cubic MoO$_{6}$Sr$_{2}$Zn
functional: r²SCAN
electron band mass: 1.80 m_0

Cl$_{6}$InPu$_{2}$ (space group #162)
functional: r2SCAN+rVV10
electron band mass: 29.00 m_0

Tl2SrHgBr6 (space group R3)
functional: r2SCAN+rVV10
electron band mass: 1.60 m_0

CdPb2O2ICl (space group Cm)
functional: r2SCAN+rVV10
electron band mass: 0.52 m_0

lanthanum oxytelluride (La$_{2}$O$_{2}$Te) (space group #194)
functional: r²SCAN
electron band mass: 0.77 m_0

NaAg2PS4 (space group I-42m)
functional: r²SCAN
electron band mass: 0.29 m_0

PuS$_{4}$ScTl$_{2}$ (space group #10)
functional: r2SCAN+rVV10
electron band mass: 6.40 m_0

Li3AgNp2S6 (space group C2/m)
functional: r²SCAN
electron band mass: 12.00 m_0

CsCuLa$_{2}$S$_{3}$Te (space group #63)
functional: r2SCAN+rVV10
electron band mass: 0.58 m_0

Mn3TeO8 (space group P1)
functional: r2SCAN+U
electron band mass: 3.00 m_0

CoSe$_{3}$TlU (space group #63)
functional: r2SCAN+rVV10
electron band mass: 3.10 m_0

KPbS$_{2}$Tl (space group #12)
functional: r2SCAN+rVV10
electron band mass: 2.20 m_0

cesium trifluoride (CsF$_{3}$) (space group #166)
functional: r²SCAN
electron band mass: 2.80 m_0

FeAm2SbO7 (space group Imma)
functional: r2SCAN+U
electron band mass: 5.00 m_0

silver selenate (Ag$_{2}$SeO$_{4}$) (space group #70)
functional: r²SCAN
electron band mass: 0.37 m_0

O$_{9}$Rh$_{2}$Se$_{3}$ (space group #176)
functional: r²SCAN
electron band mass: 3.70 m_0